{"compound": "interstitial W in phosphosilicate glass, one P to every eight Si", "system": "total charge +3, EF halfway between the band edges, sample mean over cells with the metal at each cell's lowest-energy site", "method": "r2SCAN+rVV10 on r2SCAN geometries", "remark": "not checked against measurements; the glass is a bond-switching model", "solution energy (against bulk W) [eV]": 7.86, "solution energy (against a free W atom) [eV]": -0.49}
{"compound": "β-Si3N4(0001) with 6.0 NH2 and 6.0 NH per nm²", "system": "reaction N-H* + As(NMe2)3 → N-As(NMe2)2* + HNMe2 (first ligand exchange), 1.50 nm² cell", "method": "rev-vdW-DF2//r2SCAN+rVV10", "remark": "r2SCAN+rVV10 missed its lab check on barriers; includes a rearrangement after desorption", "overall barrier (largest rise from any state to a later one, desorption included) [eV]": 1.18}
{"compound": "clean Mo(110)", "system": "band of the antisymmetric Mo-C stretch of C bonded to three Mo, O and W (the 2nd highest in wavenumber of 3 such; one mode per cell) at the reacting site after the step W(CO)6 → W(CO)5* + CO*, 1.1 nm² surface cell", "method": "r2SCAN+rVV10", "remark": "the product may have lower forms", "mean length of the stretching bonds [Å]": 2.234, "Cartesian force constant between the bond's two atoms (along the bond) [eV/Å²]": 4.5, "share of the named motion in the band [%]": 40}
{"compound": "the gas-phase protolysis Rh(hfac)(CO)2 + N2H4 → Rh(NH2NH)(CO)2 + Hhfac", "system": "Hhfac: hexafluoroacetylacetone (enol), hfac: hexafluoroacetylacetonate", "method": "r2SCAN-D4 on a saddle from the learned potential OrbMol-v2", "remark": "not checked against measurements; DFT didn't confirm this saddle", "transition-state electronic energy relative to the separated reactants (singlet path, step 2 of 2) [kJ/mol]": 14.5}
{"compound": "third transition state in the aqueous cleavage of the Si-O bond of Si(NH2)3-OSiH3 (a cluster model of silicon oxynitride) by H3PO4 with H3O⁺", "system": "3 further explicit waters, etchant at 1 mol/L, its parts already together, associative path; at this point: Si-O forms and H transfer", "method": "B3LYP-D4/C-PCM", "Si-O distance (bond to the leaving group) [Å]": 1.621, "magnitude of the imaginary frequency [cm-1]": 89, "Si-O distance (forming bond) [Å]": 2.910, "angle between the forming bond and the bond to the leaving group [degrees]": 172}
{"compound": "H atom transfer from adsorbed CH3NH to the Al-terminated Ni2Al3(10-11) surface, leaving CH2NH*", "method": "rev-vdW-DF2", "remark": "not checked against measurements", "reaction energy (each species adsorbed separately) [eV]": 0.06}
{"compound": "reaction Me-amd* → CH3CNCH3* + CH3N* on Al/Cu-terminated θ-CuAl2(101)", "system": "Me-amd: N,N'-dimethylacetamidinate", "method": "optB88-vdW//rev-vdW-DF2", "remark": "the same calculation in rev-vdW-DF2 missed its lab check", "activation barrier from the adsorbed reactant [eV]": 1.05}
{"compound": "α-cristobalite SiO2(101) with 4.9 single silanols per nm²", "system": "band of the Hf-O stretch of O bonded to Hf and Si (mixed with the Si-O stretch of O bonded to Hf and Si; one mode per cell) at the reacting site after the step Hf-O-H* + SiH3(NiPr2) → Hf-O-SiH3* + HNiPr2 (earlier: HfCl4 binds at O-H and loses Cl as HCl, then H2O replaces the grafted group's Cl with OH, releasing HCl (three times)), 1.6 nm² cell", "method": "GGA-PBEsol", "remark": "the product may have lower forms", "mean length of the stretching bonds [Å]": 1.927}
{"compound": "bond-breaking step HCOOH* → CHOH* + oxygen adatom on iridium (111) with a preadsorbed PF3 density of 2.9 nm⁻²", "system": "supercell area of 1.03 nm²", "method": "harmonic transition-state theory on rev-vdW-DF2", "remark": "this method missed its lab check on clean surfaces' barriers; any barrier to entering the layer is left out", "log10 of the reaction probability per collision from the gas (300 °C, if the layer doesn't block it)": -6.8}
{"compound": "F_O in amorphous In-Ga-Zn-O (In:Ga:Zn = 1:2:1)", "method": "r²SCAN", "remark": "a learned potential made the glass; not checked against measurements; a lower hop is often missed; one hop doesn't show how mobile it is", "standard deviation over sites of the lowest single-hop barrier (charge +1, F moves to another place) [eV]": 0.40}
{"compound": "MoO2Cl2/Si(111)-(2×2) adatom/rest-atom reconstruction (bare)", "system": "adsorbed without dissociation, 0.65/nm²", "method": "ωB97M-V//r2SCAN+rVV10", "remark": "the same calculation in r2SCAN+rVV10 missed its lab check; not fully relaxed; at best metastable, as a reacted form is lower in r2SCAN+rVV10", "adsorption energy (negative if bound) [eV]": -3.73}
{"compound": "the aqueous equilibrium [Fe(C2H4NO2)(H2O)4]⁺ ⇌ [Fe(C2H4NO2)(OH)(H2O)3] + H⁺", "system": "ligand, in any protonation state: glycinate", "method": "ωB97M-V/C-PCM//B3LYP-D4 with no outer waters and a literature proton hydration energy", "remark": "the same calculation in ωB97M-V/SMD missed its lab check", "pKa at 25 °C": 9.0}
{"compound": "WSi2(112) surface reaction WOF4* → WF4* + O* (tetragonal structure, Si-terminated slab, 14.5 at./nm² of preadsorbed Si)", "system": "supercell area of 1.24 nm²", "method": "r2SCAN+rVV10//rev-vdW-DF2", "remark": "the same calculation in rev-vdW-DF2 missed its lab check on clean surfaces' barriers; the search may have missed a lower arrangement of the layer; only an estimate, as no saddle converged", "energy of the transition state relative to the gas-phase reactant [eV]": -0.49}
{"compound": "Si-O bond breaking by H2O in the water-solvated Si(OSiH3)(OH)2-OSiH3 cluster model of SiO2", "system": "extra explicit H2O: 2, medium: pure water, mechanism: associative", "method": "r2SCAN-D4/SMD//B3LYP-D4", "remark": "this method missed its lab check; in ωB97M-V/SMD it lies below a neighboring minimum, so is no barrier from that side", "Gibbs energy of the second transition state relative to the separated reactants (H transfer, 25 °C) [kJ/mol]": 72.7, "Gibbs energy of the third transition state relative to the separated reactants (Si-O breaks and 2 H transfers, 25 °C) [kJ/mol]": 72.0}
{"compound": "undercoordinated Si atom with one dangling bond and one bond each to Ge, O and Si in the vicinity of the interface of SiO2 with strained Si0.5Ge0.5(001) lattice-matched to Si", "system": "0.7 Å into the Si0.5Ge0.5 from interface 2, total charge -1, reaction: Si-H + H in a bond of the channel → bare Si + H2", "method": "HSE", "remark": "one path at one site in one model; the bonds that change differ from those named; this method missed its lab check", "energy of the initial state relative to the neutral dangling bond alone, H2 in the gas and an electron at the conduction edge of Si0.5Ge0.5 [eV]": -0.35, "energy of the transition state relative to the neutral dangling bond alone, H2 in the gas and an electron at the conduction edge of Si0.5Ge0.5 [eV]": 0.86}
{"compound": "LiF(100)", "system": "ligand transfer F* + SiH4 → H* + SiH3F, which hands H to a top Li atom (originally bonded to 5 F), 1.18 nm² cell", "method": "HSE06-D3(BJ)//r2SCAN+rVV10", "remark": "r2SCAN+rVV10 missed its lab check on barriers; no saddle was found; the product has a lower form", "activation barrier (from the adsorbed state) [eV]": 3.74, "overall barrier (largest rise from any state to a later one, desorption included) [eV]": 3.74}